Simulation summary

DFT (r2SCAN) gives Y6Rh5Pt [Cmmm] an unscreened intraband plasma energy of 4.25 eV, a lowest unscreened intraband plasma energy over electric-field directions of 3.80 eV, a lowest volume plasmon energy Ep of 11.19 eV, a −ε1/ε2 at 633 nm of 0.63, a solar absorptance at zero transmittance of 39 % and a luminous transmittance T_lum for a 10 nm thin film of 47 %.
DFT (r2SCAN) predicts that ZrNiAuAl [P-6m2] has an unscreened intraband plasma energy of 3.00 eV, a lowest unscreened intraband plasma energy over electric-field directions of 1.80 eV, a lowest volume plasmon energy Ep of 14.76 eV, a solar absorptance at zero transmittance of 51 %, a luminous transmittance T_lum for a 10 nm thin film of 21 % and a width of the photon-energy range with hyperbolic dispersion of 0.07 eV.
DFT (r2SCAN) gives rutile IrO2 an unscreened intraband plasma energy of 3.91 eV, a lowest unscreened intraband plasma energy over electric-field directions of 3.19 eV, a lowest volume plasmon energy Ep of 8.73 eV, a solar absorptance at zero transmittance of 60 %, a luminous transmittance T_lum for a 10 nm thin film of 79 % and a width of the photon-energy range with hyperbolic dispersion of 0.00 eV.
DFT (r2SCAN) gives MgRhCuAu [Pmmm] an unscreened intraband plasma energy of 5.46 eV, a lowest unscreened intraband plasma energy over electric-field directions of 5.06 eV, a −ε1/ε2 at 633 nm of 0.30, a solar absorptance at zero transmittance of 38 %, a luminous transmittance T_lum for a 10 nm thin film of 27 % and a width of the photon-energy range with hyperbolic dispersion of 0.00 eV.